Calculated properties

formula; case; functional; remark; result
freestanding (-101)-oriented monoclinic ZrO2 (P21/c) thin film with a thickness of 8 cation layers; H2O adsorbed on both faces, 4 per 35 Å² on each; r2SCAN+rVV10; not checked against measurements; "mean effective coordination number CN_eff for cation plane 1 from the top surface and its counterpart from the bottom surface 6.5; mean effective coordination number CN_eff for cation plane 2 from the top surface and its counterpart from the bottom surface 6.8; mean effective coordination number CN_eff for cation plane 3 from the top surface and its counterpart from the bottom surface 6.7; mean effective coordination number CN_eff for cation plane 4 from the top surface and its counterpart from the bottom surface 6.7"
Pca2_1 Hf0.5Zr0.5O2 (100) slab in vacuum (4 cation layers); c-axis polarization, alternating hafnium and zirconium planes, H2O uptake of 2 per 26 Å² per side; r2SCAN+rVV10; not checked against measurements; "effective coordination number in cation layer 1, counted from the positively polarized surface 6.8; effective coordination number in cation layer 2, counted from the positively polarized surface 6.8; effective coordination number in cation layer 3, counted from the positively polarized surface 6.7; effective coordination number in cation layer 4, counted from the positively polarized surface 6.5"
freestanding (111)-oriented monoclinic HfO2 (P21/c) thin film with a thickness of 5 cation layers; 2 F in place of one O, substitution density 4 per 49 Å² on each surface; r2SCAN+rVV10; not checked against measurements; "mean effective coordination number CN_eff for cation plane 1 from the top surface and its counterpart from the bottom surface 6.3; mean effective coordination number CN_eff for cation plane 2 from the top surface and its counterpart from the bottom surface 6.7; mean effective coordination number CN_eff for cation plane 3 from the top surface and its counterpart from the bottom surface 6.7"